## WMo2Se4Te2 (Cm, No. 8), freestanding sheet, number of layers: 1
r2SCAN+D3(BJ) results
formation energy from the elements: -0.4 eV atom⁻¹

## MgPb4Se5 (C2/m, No. 12)
HSE06 results
formation energy from the elements: -0.7 eV atom⁻¹

## Hf5C4N (I4/m, No. 87)
PET-OMat-S (machine-learned potential) results
formation energy from the elements: -1.2 eV atom⁻¹

## Ca4CuAg3Te4F4 (I-42m)
r2SCAN results
formation energy from the elements: -2.1 eV atom⁻¹

## full-Heusler MgPd2Sb
PET-MAD-S 1.6 (machine-learned potential) results
formation energy from the elements: -0.6 eV atom⁻¹

## Cd2Zn2Hg2S5Te (P1, No. 1)
PET-OMat-S (machine-learned potential) results
formation energy from the elements: -0.5 eV atom⁻¹

## W2Mo2S2Te5Se (Cm, No. 8)
PET-OMat-S+D3(BJ) (machine-learned potential) results
formation energy from the elements: -0.4 eV atom⁻¹

## Cd2ZnTe3 (Cc, No. 9)
PET-OMAD-S (machine-learned potential) results
formation energy from the elements: -0.4 eV atom⁻¹

## W8Sn (I4/mmm)
PET-OMAD-S (machine-learned potential) results
formation energy from the elements: 0.2 eV atom⁻¹

## V6Cr5Al (Immm, No. 71)
vdW-DF-C09 results
remark: doubtful: it includes the strain energy of another functional's geometry
formation energy from the elements: -0.1 eV atom⁻¹

## ScRuIn (I4mm, No. 107)
r2SCAN results
formation energy from the elements: -0.5 eV atom⁻¹

## GaAl5 (P-3m1, No. 164)
PET-OMat-S (machine-learned potential) results
formation energy from the elements: 0.0 eV atom⁻¹

## Al3BP4 (Cm)
r2SCAN results
formation energy from the elements: -0.5 eV atom⁻¹

## Y6GaTe5 (C2/m, No. 12)
MS1 results
remark: doubtful: it includes the strain energy of another functional's geometry
formation energy from the elements: -1.3 eV atom⁻¹

## Pt2NiCu9 (P-3m1, No. 164)
SevenNet-0 (machine-learned potential) results
formation energy from the elements: -0.1 eV atom⁻¹

## CdHgZn2Se4 (Pm)
PBEsol results
formation energy from the elements: -0.5 eV atom⁻¹

## PbFe2HfO6 (Pmn21, No. 31)
MS-B86bl results
remark: not the ground state; doubtful: it includes the strain energy of another functional's geometry
formation energy from the elements: -1.7 eV atom⁻¹

## ordered CdS0.8Se0.2 (I-4, No. 82)
PBEsol results
formation energy from the elements: -0.6 eV atom⁻¹

## CaZnGe (P-62m, No. 189)
PBEsol results
formation energy from the elements: -0.5 eV atom⁻¹

## Ge3Te4 (C2/m, No. 12)
r2SCAN results
formation energy from the elements: 0.0 eV atom⁻¹

## CuAgSn8 (C222, No. 21)
HSE06 results
formation energy from the elements: 0.1 eV atom⁻¹

## ordered Si1.5Ge0.5C (Pmn21, No. 31)
PET-OMat-S (machine-learned potential) results
formation energy from the elements: 0.1 eV atom⁻¹

## Ti4Mo (P21/m)
r2SCAN results
formation energy from the elements: 0.0 eV atom⁻¹

## iridium(IV) fluoride (IrF4) (Fdd2, No. 43)
SevenNet-l3i5 (machine-learned potential) results
formation energy from the elements: -1.4 eV atom⁻¹

## V3PdCu (I4mm, No. 107)
optB86b-vdW results
remark: doubtful: it includes the strain energy of another functional's geometry
formation energy from the elements: -0.1 eV atom⁻¹

## V2MoWO10 (P-4)
WC results
remark: doubtful: it includes the strain energy of another functional's geometry
formation energy from the elements: -2.2 eV atom⁻¹

## Cu4Ag4Al (Cm, No. 8)
HSE06 results
formation energy from the elements: 0.0 eV atom⁻¹

## Ta2W3S8Se2 (Cm, No. 8)
HSE06+D3(BJ) results
remark: doubtful: it includes the strain energy of another functional's geometry
formation energy from the elements: -1.0 eV atom⁻¹

## ZrTiGe (P-62m)
PBEsol results
formation energy from the elements: -0.6 eV atom⁻¹

## ScHfAu4 (P4/mmm, No. 123)
r2SCAN results
formation energy from the elements: -0.8 eV atom⁻¹

## RuRh8 (I4/mmm)
r2SCAN results
formation energy from the elements: 0.0 eV atom⁻¹

## TlBO3 (R-3c, No. 167)
r2SCAN results
formation energy from the elements: -1.7 eV atom⁻¹